Computed values

* InGeTe2 in R-3m, biaxial ε∥ = -1.5%, (0001) plane: GGA-PBEsol density of states within about 0.2 eV of the Fermi energy 0.395 states/eV per atom, average Fermi velocity 7.546 10⁵ m/s, direction-averaged Drude plasma frequency 5.279 eV, in-plane Drude plasma frequency 5.275 eV, intraband plasma energy for polarisation parallel to the c axis 5.285 eV, mean ρ0 × λ over crystal directions 15.66 10⁻¹⁶ Ω m²
* Pd3Bi in Pmmn: r2SCAN-L density of states within about 0.2 eV of the Fermi energy 0.511 states/eV per atom
* PbGe in P6_3mc, in the unit cell of SnGe: HSE06 density of states within about 0.2 eV of the Fermi energy 0.039 states/eV per atom
* WTi in P4_2/mmc: HSE06 density of states within about 0.2 eV of the Fermi energy 0.677 states/eV per atom
* GdPd2In in Fm-3m, +1% biaxial strain in the (001) plane: optB88-vdW+U density of states within about 0.2 eV of the Fermi energy 0.574 states/eV per atom, average Fermi velocity 6.319 10⁵ m/s, spin polarization near EF 3.44 %, maximum local spin moment 6.914 Bohr magnetons, energy relative to the unstrained structure 1.051 meV per atom, half-trace of the in-plane stress tensor (compression negative) 0.975 GPa
* Rh5InAl4 in P4/mmm: GGA-PBEsol density of states within about 0.2 eV of the Fermi energy 0.274 states/eV per atom, GH 98.56 GPa, isotropic Young's modulus in the Voigt–Reuss–Hill (VRH) scheme 254.1 GPa, C11 348.1 GPa, C12 112.1 GPa, C13 149.1 GPa
* ScTaO2 in R3m: OFR2 density of states within about 0.2 eV of the Fermi energy 0.308 states/eV per atom, average Fermi velocity 3.136 10⁵ m/s
* yuanjiangite (AuSn), +0.5% axial strain in the [11-20] direction: r²SCAN density of states within about 0.2 eV of the Fermi energy 0.312 states/eV per atom, average Fermi velocity 11.84 10⁵ m/s, direction-averaged Drude plasma frequency 7.458 eV, mean ρ0 × λ over crystal directions 11.02 10⁻¹⁶ Ω m²
* Pt2Te in P6_3/mmc, +3% axial strain in the [1-100] direction: r²SCAN density of states within about 0.2 eV of the Fermi energy 0.477 states/eV per atom, energy relative to the unstrained structure 5.433 meV per atom, longitudinal stress in uniaxial tension (+) or compression (−) 3.019 GPa
* BaGaGe in P-6m2, in the unit cell of BaAuGe: SCAN density of states within about 0.2 eV of the Fermi energy 0.487 states/eV per atom, average Fermi velocity 5.633 10⁵ m/s
* NbS2 (niobium disulphide) in R-3m: HSE06 density of states within about 0.2 eV of the Fermi energy 0.476 states/eV per atom, average Fermi velocity 5.720 10⁵ m/s
* CuIn4 in Pm-3m: SCAN (remark: doubtful) density of states within about 0.2 eV of the Fermi energy 0.372 states/eV per atom
* ZrVAs2 in P6_3mc: optB88-vdW (remark: not the ground state) density of states within about 0.2 eV of the Fermi energy 0.989 states/eV per atom, spin polarization near EF 52.08 %, maximum local spin moment 1.880 Bohr magnetons
* MgTaRh2 in P4/mmm: optB86b-vdW density of states within about 0.2 eV of the Fermi energy 0.762 states/eV per atom, average Fermi velocity 3.894 10⁵ m/s
* Sr2MgZn in P4/mmm: HISS density of states within about 0.2 eV of the Fermi energy 0.680 states/eV per atom, average Fermi velocity 4.429 10⁵ m/s, GH 13.57 GPa, isotropic Young's modulus in the Voigt–Reuss–Hill (VRH) scheme 33.47 GPa, C11 37.42 GPa, C12 10.48 GPa
* PdB in P4/nmm: TM (remark: doubtful: the k-mesh, or the interpolation on it, may be too coarse) density of states within about 0.2 eV of the Fermi energy 0.270 states/eV per atom, average Fermi velocity 4.566 10⁵ m/s
* RuPt in P4/mmm: r²SCAN density of states within about 0.2 eV of the Fermi energy 1.351 states/eV per atom, average Fermi velocity 5.039 10⁵ m/s
* ScTiSi in P4/nmm: WC density of states within about 0.2 eV of the Fermi energy 0.861 states/eV per atom
* CaZn2GaAl in Imm2: WC density of states within about 0.2 eV of the Fermi energy 0.366 states/eV per atom
* TaRh2 in Cmcm: HSE06 density of states within about 0.2 eV of the Fermi energy 0.429 states/eV per atom
* NiSn in P2_13: HSE06 density of states within about 0.2 eV of the Fermi energy 0.265 states/eV per atom
* SrAg2PtGe in I4mm: r2SCAN+SOC density of states within about 0.2 eV of the Fermi energy 0.460 states/eV per atom
* CoRh in Amm2: GGA-PBEsol (remark: doubtful) density of states within about 0.2 eV of the Fermi energy 1.432 states/eV per atom, maximum local spin moment 1.746 Bohr magnetons
* Zr2Au3Ag in P4mm: HSE06 density of states within about 0.2 eV of the Fermi energy 0.322 states/eV per atom